TiTe2 (space group No. 186), S substitutional on Te (STe) (site 1 of 2), site fraction 1/16
functional: HSE06+D3(BJ)
ΔE_sub: -1.02 eV

CdI2 (space group P-3m1), Cl substituting for I (site 2 of 5), 1 in 30
functional: r2SCAN+D3(BJ)
ΔE_sub: -0.56 eV

BaCu3S3 (space group No. 148), Cl substitutional on S (ClS), site fraction 1/12
functional: DFT-HSE06
ΔE_sub: -1.52 eV

Sc3RhGa3Si2 (space group P31m), Zr substituting for Sc, 1 in 9
functional: SOGGA
remark: doubtful: it includes the strain energy of another functional's geometry
ΔE_sub: 0.20 eV

AgCuInGaSe4 (space group No. 82), Tl substitutional on In (TlIn), site fraction 1/4
functional: DFT-HSE06
remark: doubtful: it includes the strain energy of another functional's geometry
ΔE_sub: 1.10 eV

YSb4Te7 (space group P-3m1), Si substituting for Sb (6-fold site), 1 in 12
functional: rVV10
remark: doubtful
ΔE_sub: 0.43 eV

KAg2AlF6 (space group No. 148), Hg substitutional on Al (HgAl), site fraction 1/4
functional: r2SCAN+rVV10
ΔE_sub: 10.07 eV

ZnSiO3 (space group No. 72), Te substitutional on Si (TeSi), site fraction 1/8
functional: DFT-HSE06
remark: doubtful: it includes the strain energy of another functional's geometry
ΔE_sub: 6.39 eV